1. Ca3SiO4Br2 in P-1: r2SCAN shifted to the HSE06 gap refractive index at long wavelengths 1.78, electronic permittivity 3.16, refractive index at 589 nm 1.80, birefringence at long wavelengths 0.020, birefringence at 589 nm 0.021, Abbe number 42
2. orthorhombic LaBiTe in Pnma, No. 62: r2SCAN+rVV10 calculated least direct gap 0.61 eV, calculated band gap with spin-orbit coupling 0.26 eV
3. orthorhombic ScRu6Al5 in Immm, No. 71: r2SCAN meta-GGA nearest neighbours (Ru–Al) 2.57 Å, nearest neighbours (Sc–Ru) 2.67 Å
4. triclinic Li2AgUCl8 in P-1, No. 2: r2SCAN+U site moments (U) 1.13 μB
5. monoclinic Y4NiSb in P21/m, No. 11: r2SCAN meta-GGA states at Fermi level with spin-orbit coupling 0.60 per eV per atom
6. orthorhombic potassium diuranate in Imma, No. 74: r2SCAN meta-GGA nearest neighbours (U–O) 1.87 Å, nearest neighbours (K–O) 2.64 Å
7. tetragonal GaCr2O6 in P42/mnm, No. 136: r2SCAN+U interband ε2 (3 eV) 1.5, interband ε2 (5 eV) 5.8
8. C2H6N6O2 in Cc: r2SCAN+rVV10 shifted to the HSE06 gap onset of direct absorption at 1 per μm 4.13 eV, calculated onset above band gap 0.04 eV, onset of direct absorption at 10 per μm 4.18 eV, direct absorption at 589 nm 0.00 per μm, efficiency of an ideal solar cell 0.5 μm thick by direct absorption 0.0 %
9. VO(S2O7)(SO4) in P-1: r2SCAN+rVV10 electrons per atom (filled shells, V 3d) 2.9, band centre from the valence band top (filled shells, V 3d) -3.88 eV, electrons per atom (filled shells, S 3p) 1.3, band centre from the valence band top (filled shells, S 3p) -6.46 eV, electrons per atom (filled shells, O 2p) 4.7, band centre from the valence band top (filled shells, O 2p) -3.27 eV
10. orthorhombic Pd4InSi in Pnma, No. 62: r2SCAN meta-GGA states at the Fermi level per eV per atom of its element (Pd 4d) 0.19, states at the Fermi level per eV per atom of its element (In 5s) 0.089, states at the Fermi level per eV per atom of its element (In 5p) 0.35, states at the Fermi level per eV per atom of its element (Si 3p) 0.36
11. Hf3Co8Ga in R3m: r2SCAN meta-GGA mean Bader basin volume (Hf) 13.3 Å³, mean Bader basin volume (Co) 13.0 Å³, mean Bader basin volume (Ga) 14.7 Å³
12. CaIrPtGe2 in I-4m2: r2SCAN meta-GGA states at the Fermi level per eV per atom of its element (Ca 3d) 0.26, states at the Fermi level per eV per atom of its element (Ir 5d) 0.50, states at the Fermi level per eV per atom of its element (Pt 5d) 0.27, states at the Fermi level per eV per atom of its element (Ge 4s) 0.024, states at the Fermi level per eV per atom of its element (Ge 4p) 0.23
13. Sc3Zr3Al2 in Pmmm: r2SCAN meta-GGA states at the Fermi level per eV per atom of its element (Sc 3d) 0.81, states at the Fermi level per eV per atom of its element (Zr 4d) 1.12, states at the Fermi level per eV per atom of its element (Al 3p) 0.13
14. hexagonal Mg3MnN3 in P63/mmc, No. 194: r2SCAN shifted to the HSE06 gap refractive index at long wavelengths 2.73, electronic permittivity 7.47, refractive index at 589 nm 2.54, birefringence at long wavelengths 0.725, birefringence at 589 nm 0.075, onset of direct absorption at 1 per μm 1.67 eV
15. In6GaSn5 in Immm: r2SCAN meta-GGA absorption of a small sphere in water (400 to 700 nm) 5.1 μm²/μm³, absorption of a small sphere in water (700 to 1350 nm) 1.2 μm²/μm³
16. C14 FeBe2: r2SCAN meta-GGA field gradient Vzz (Fe) -0.40 ×10²¹ V/m², field gradient's asymmetry (Fe) 0.00